Computed values

Compound  Symmetry  System  Theory  Remark  Result
Ga₄Te₃Se  P3m1  (0001)-plane biaxial strain: +2.25%, cell clamped out of plane  PBE+D3(BJ)  -  energy difference ΔE with respect to the unstrained lattice 7.543 meV atom⁻¹; avg. in-plane stress (+ = tension) 1.921 GPa
TiSiC2  R3m  +1.5% biaxial strain in the (0001) plane  PBEsol  -  energy difference ΔE with respect to the unstrained lattice 6.301 meV atom⁻¹; avg. in-plane stress (+ = tension) 5.729 GPa
AlGa₅Sb₆  C222  (001)-plane biaxial strain: -3%  PET-MAD-S 1.6 (machine-learned potential)  -  energy difference ΔE with respect to the unstrained lattice 12.58 meV atom⁻¹; avg. in-plane stress (+ = tension) -2.475 GPa
Ti₃SrBa₂O₉  Cmmm  uniaxial strain ε = -3.6% along [010]  rigid-ion Morse (force field)  -  energy difference ΔE with respect to the unstrained lattice 13.20 meV atom⁻¹; uniaxial stress σ (positive in tension) -9.574 GPa
GeSi₂N₄  P2₁/m  (100)-plane biaxial strain: +1%  GFN1-xTB (tight binding)  -  energy difference ΔE with respect to the unstrained lattice 2.247 meV atom⁻¹; avg. in-plane stress (+ = tension) 3.072 GPa
Cd₄ZrCaSb₄  P2/m  (001)-plane biaxial strain: -1.5%  PET-OMAD-S (machine-learned potential)  doubtful: it relaxed to a cell whose proportions differ from the given one's by over 8%  energy difference ΔE with respect to the unstrained lattice 1.104 meV atom⁻¹; avg. in-plane stress (+ = tension) -0.252 GPa
Zn5S4Te  I-4m2  -3% biaxial strain in the (001) plane  LDA  -  energy difference ΔE with respect to the unstrained lattice 11.88 meV atom⁻¹; avg. in-plane stress (+ = tension) -3.105 GPa
Ga2AlP3  Cc  +2.25% uniaxial strain along [001]  PBEsol  -  energy difference ΔE with respect to the unstrained lattice 4.073 meV atom⁻¹; uniaxial stress σ (positive in tension) 2.956 GPa
Al4Te2SeS  Pm  -0.5% biaxial strain in the (100) plane  PBE  -  energy difference ΔE with respect to the unstrained lattice 0.236 meV atom⁻¹; avg. in-plane stress (+ = tension) -0.238 GPa
Zn₂HgCd₅Se₈  P3m1  uniaxial strain ε = -1% along [0001]  PBE  -  energy difference ΔE with respect to the unstrained lattice 0.616 meV atom⁻¹; uniaxial stress σ (positive in tension) -0.637 GPa
AlGaN₂  P3m1  (0001)-plane biaxial strain: -1%  r2SCAN  -  energy difference ΔE with respect to the unstrained lattice 3.374 meV atom⁻¹; avg. in-plane stress (+ = tension) -4.881 GPa
W₅GeSi₉  Fmm2  uniaxial strain ε = -2.4% along [010]  PBE  -  energy difference ΔE with respect to the unstrained lattice 11.71 meV atom⁻¹; uniaxial stress σ (positive in tension) -11.37 GPa
diantimony trisulfide  -  2D slab, strained +1.5% along both in-plane axes  PET-OMAD-S (machine-learned potential)  -  energy difference ΔE with respect to the unstrained lattice 1.962 meV atom⁻¹; average in-plane stress σ_2D (+ tensile, − compressive) 0.491 N/m
BiSbSe₃  -  2D slab, strained -2% along both in-plane axes  PBEsol  -  energy difference ΔE with respect to the unstrained lattice 7.024 meV atom⁻¹; average in-plane stress σ_2D (+ tensile, − compressive) -1.938 N/m
AlIn₂ScO₆  Cm  uniaxial strain ε = +1% along [100]  MACE-MPA-0 (machine-learned potential)  -  energy difference ΔE with respect to the unstrained lattice 0.470 meV atom⁻¹; uniaxial stress σ (positive in tension) 1.153 GPa
Mn₂SSe  R3̄m  (112̄0)-plane biaxial strain: +2.4%  MACE-MPA-0 (machine-learned potential)  not the ground state  energy difference ΔE with respect to the unstrained lattice 6.688 meV atom⁻¹; avg. in-plane stress (+ = tension) 2.349 GPa
GaInMn₆C₂  P4/mmm  (001)-plane biaxial strain: +3%, cell clamped out of plane  MACE-MPA-0 (machine-learned potential)  -  energy difference ΔE with respect to the unstrained lattice 23.20 meV atom⁻¹; avg. in-plane stress (+ = tension) 9.475 GPa
HfTiO4  P-421m  +1.2% biaxial strain in the (001) plane  PBEsol  -  energy difference ΔE with respect to the unstrained lattice 3.625 meV atom⁻¹; avg. in-plane stress (+ = tension) 4.162 GPa
Ag₆GeCrS₈  Pm  (010)-plane biaxial strain: +2%  PET-OMAD-S (machine-learned potential)  -  energy difference ΔE with respect to the unstrained lattice 3.800 meV atom⁻¹; avg. in-plane stress (+ = tension) 1.456 GPa
trigonal elemental selenium  -  (0001)-plane biaxial strain: +0.8%  optB88-vdW  -  energy difference ΔE with respect to the unstrained lattice 0.169 meV atom⁻¹; avg. in-plane stress (+ = tension) 0.205 GPa
MoHfN₂  P3̄m1  uniaxial strain ε = +2.25% along [11̄00]  PET-OMAD-S (machine-learned potential)  -  energy difference ΔE with respect to the unstrained lattice 5.085 meV atom⁻¹; uniaxial stress σ (positive in tension) 6.696 GPa
Zn₂SrSb₂  P3̄m1  uniaxial strain ε = +3% along [112̄0]  PBEsol  -  energy difference ΔE with respect to the unstrained lattice 4.761 meV atom⁻¹; uniaxial stress σ (positive in tension) 2.024 GPa
La2Cl3I3  Amm2  +1.5% uniaxial strain along [100]  optB88-vdW  -  energy difference ΔE with respect to the unstrained lattice 0.924 meV atom⁻¹; uniaxial stress σ (positive in tension) 0.585 GPa
ScGaN2  P4/mmm  +1.5% biaxial strain in the (001) plane  PBE  -  energy difference ΔE with respect to the unstrained lattice 4.898 meV atom⁻¹; avg. in-plane stress (+ = tension) 4.643 GPa
alpha-berlinite aluminium orthophosphate  -  under uniaxial strain of -4.5% in the [112̄0] direction, other dimensions fixed  PET-OMat-S (machine-learned potential)  -  energy difference ΔE with respect to the unstrained lattice 6.157 meV atom⁻¹; uniaxial stress σ (positive in tension) -3.157 GPa
GeSi₃O₈  P4̄  (001)-plane biaxial strain: +0.8%  PBEsol  -  energy difference ΔE with respect to the unstrained lattice 0.021 meV atom⁻¹; avg. in-plane stress (+ = tension) 0.320 GPa
SnSi₅Ge₆  P3m1  (0001)-plane biaxial strain: -3%  SevenNet-l3i5 (machine-learned potential)  -  energy difference ΔE with respect to the unstrained lattice 17.95 meV atom⁻¹; avg. in-plane stress (+ = tension) -4.205 GPa
rutile TiO2  P42/mnm  +4.5% uniaxial strain along [110], other dimensions held  Buckingham (force field)  -  energy difference ΔE with respect to the unstrained lattice 27.75 meV atom⁻¹; uniaxial stress σ (positive in tension) 18.09 GPa
HfSnTe4  I-4  +2.4% biaxial strain in the (001) plane, other dimensions held  CHGNet 0.3.0 (machine-learned potential)  -  energy difference ΔE with respect to the unstrained lattice 4.563 meV atom⁻¹; avg. in-plane stress (+ = tension) 0.636 GPa
pyrochlore lanthanum dititanate  Fd3̄m  uniaxial strain ε = +1% along [110]  CHGNet 0.3.0 (machine-learned potential)  -  energy difference ΔE with respect to the unstrained lattice 0.667 meV atom⁻¹; uniaxial stress σ (positive in tension) 1.582 GPa
sodium metaniobate  R3m  (112̄0)-plane biaxial strain: +3.6%  PBE  -  energy difference ΔE with respect to the unstrained lattice 18.98 meV atom⁻¹; avg. in-plane stress (+ = tension) 6.198 GPa
BaSrTi2O6  Amm2  +2.4% biaxial strain in the (001) plane  SevenNet-l3i5+D3(BJ) (machine-learned potential)  -  energy difference ΔE with respect to the unstrained lattice 13.96 meV atom⁻¹; avg. in-plane stress (+ = tension) 7.120 GPa